r²SCAN gives Na3IF2 [P-3m1] a formation energy per atom of -2.29 eV atom⁻¹.
r²SCAN predicts that Cu2ZnI2Cl2 [Cmm2] has a formation energy per atom of -0.71 eV atom⁻¹.
rVV10 gives As2Te5 [C2/m] a formation energy per atom of 0.05 eV atom⁻¹.
r²SCAN gives GaCuY2 [P4/mmm] a formation energy per atom of -0.46 eV atom⁻¹.
r²SCAN gives InPtCa2N [P4/mmm] a formation energy per atom of -0.61 eV atom⁻¹.
SevenNet-l3i5 (machine-learned potential) gives Mg2Si2Bi3Sb [C2] a formation energy per atom of 0.13 eV atom⁻¹.
mBEEF gives ZnSiPSb [I212121] a formation energy per atom of -0.10 eV atom⁻¹.
SG4 gives ScAuS2 [R-3m] a formation energy per atom of -1.13 eV atom⁻¹.
r²SCAN+D3(BJ) gives MgCs2I4 [I4/mmm] a formation energy per atom of -1.78 eV atom⁻¹.
LAK gives InNaS2 [R-3m] a formation energy per atom of -1.18 eV atom⁻¹.
revTPSS predicts that Al2InScN4 [R3m] (remark: doubtful: it includes the strain energy of another functional's geometry) has a formation energy per atom of -0.98 eV atom⁻¹.
r²SCAN gives TlInTeS4 [I-4] a formation energy per atom of -0.32 eV atom⁻¹.
GGA-PBEsol gives NiRuNbW [Pmmm] a formation energy per atom of -0.08 eV atom⁻¹.
r²SCAN+D3(BJ)-ATM predicts that AlIn2ScN4 [Pmm2] has a formation energy per atom of -0.79 eV atom⁻¹.
HSE06 gives ZrWB4 [Immm] a formation energy per atom of -0.61 eV atom⁻¹.
r²SCAN predicts that InYAgNaI6 [R3] has a formation energy per atom of -1.23 eV atom⁻¹.
vdW-DF gives W2VTiN2 [Imm2] a formation energy per atom of -0.76 eV atom⁻¹.
MACE-MPA-0 (machine-learned potential) gives Cu2ZnSnS2Se2 [Fmm2] a formation energy per atom of -0.43 eV atom⁻¹.
HSE06 gives SnGa2MgO6 [R3] (remark: doubtful: it includes the strain energy of another functional's geometry) a formation energy per atom of -2.06 eV atom⁻¹.
r²SCAN+D4 gives Ba2OPo [P4/nmm] a formation energy per atom of -2.39 eV atom⁻¹.
GGA-PBEsol gives Ga2Al2PBi3 [Amm2] a formation energy per atom of 0.02 eV atom⁻¹.
optB88-vdW predicts that CdHg4Se3Te2 [Cm] (remark: doubtful: it includes the strain energy of another functional's geometry) has a formation energy per atom of -0.16 eV atom⁻¹.
MACE-MPA-0+D3(BJ) (machine-learned potential) predicts that Bi2S2BrI [Pmm2] (remark: doubtful: it relaxed to a cell whose proportions differ from the given one's by over 8%) has a formation energy per atom of -0.68 eV atom⁻¹.
PET-OMAD-S (machine-learned potential) predicts that TiZrHf2Si2 [Fmm2] has a formation energy per atom of -0.77 eV atom⁻¹.
HSE06 gives VWN2 [P-6] (remark: doubtful: it includes the strain energy of another functional's geometry) a formation energy per atom of -0.74 eV atom⁻¹.
PET-MAD-S 1.6 (machine-learned potential) gives Ag2K2Rb2AsP [Pm] a formation energy per atom of -0.46 eV atom⁻¹.
HSE06 predicts that RuSnGe [F-43m] (remark: doubtful: it includes the strain energy of another functional's geometry) has a formation energy per atom of -0.01 eV atom⁻¹.
GGA-PBEsol gives GaCuSr [P63/mmc] a formation energy per atom of -0.24 eV atom⁻¹.
HSE06 predicts that ZnSrF5 [C2/c] has a formation energy per atom of -2.61 eV atom⁻¹.
LDA gives chalcopyrite cadmium silicon diarsenide [I-42d] (remark: doubtful: it includes the strain energy of another functional's geometry) a formation energy per atom of -0.09 eV atom⁻¹. As measured, it has a formation enthalpy of -74.5 kJ/mol, or -0.193 eV/atom.
LDA gives Sn4Te3S2Se3 [Cm] a formation energy per atom of -0.27 eV atom⁻¹.
r²SCAN predicts that Ga4Ta3 [Immm] has a formation energy per atom of -0.10 eV atom⁻¹.